Computed values

compound, space group, theory, result
Al2AuCo, "P4/mmm, #123", DFT (r2SCAN), magnitude of the Al quadrupole coupling constant 0.638 MHz; max. NQR freq. (Al) 0.191 MHz
Co2CaO4, "I4_1/a, #88", r²SCAN+U, in-plane (ab) hole effective mass 5.3 m0; hole effective mass along the c axis 5.5 m0
Bi2InTi5, "I4/mcm, #140", DFT (r2SCAN), shear modulus 55.7 GPa; Young's modulus (Y) 143 GPa; Poisson's ratio (μ) 0.29; ρ_calc 8.23 g/cc; bulk modulus B 110 GPa; AU 0.29
CaNiTi2O6, C2/c, r²SCAN+U, magnetic ordering (Curie) temperature 6.2 K; TMF 23 K; asymptotic Curie temperature 23 K; magnon energy bandwidth 12 meV; spin wave stiffness D 5.4 meV Å²; exchange stiffness coefficient 0.04 pJ/m
RhNb5Ta6, "Immm, #71", DFT (r2SCAN), shear modulus 56.4 GPa; Young's modulus (Y) 155 GPa; Poisson's ratio (μ) 0.37; ρ_calc 13 g/cc; bulk modulus B 199 GPa; AU 0.16
TaTe3, "P2_1/m, #11", r²SCAN+rVV10, product of resistivity and electron mean free path along the least favourable axis 152 ×10⁻¹⁶ Ω m²
C10H21NO3, P21, hybrid DFT (HSE06), calculated band-gap energy 6.64 eV
CaNF, "C2/m, #12", DFT (r2SCAN), shear modulus 34.1 GPa; Young's modulus (Y) 89.5 GPa; Poisson's ratio (μ) 0.31; ρ_calc 2.98 g/cc; bulk modulus B 76.2 GPa; AU 0.93
MoPt2Ge2Si, Pmc21, DFT (r2SCAN), 4d-projected electron count per Mo site in the occupied bands 5.5; EF-referenced center of mass of the occupied Mo 4d partial DOS -2.82 eV; 5d-projected electron count per Pt site in the occupied bands 8.9; EF-referenced center of mass of the occupied Pt 5d partial DOS -4.42 eV; 4s-projected electron count per Ge site in the occupied bands 1.3; EF-referenced center of mass of the occupied Ge 4s partial DOS -9.64 eV
RhBaKF6, "F-43m, #216", DFT (r2SCAN), r2SCAN band gap without spin-orbit coupling 2.77 eV
Zn2(HPO3)2·5H2O, P-1, DFT (r2SCAN), 44 component of the elastic stiffness tensor in Voigt notation 14.1 GPa; 55 component of the elastic stiffness tensor in Voigt notation 13.4 GPa; 66 component of the elastic stiffness tensor in Voigt notation 5.6 GPa; 14 component of the elastic stiffness tensor in Voigt notation 2.6 GPa; 15 component of the elastic stiffness tensor in Voigt notation -1.5 GPa; 16 component of the elastic stiffness tensor in Voigt notation 3.7 GPa
Zn(IO3)2·2H2O, "P-1, #2", r²SCAN+rVV10, first-neighbor distance r(H–O) 0.98 Å; first-neighbor distance r(I–O) 1.81 Å; first-neighbor distance r(Zn–O) 2.04 Å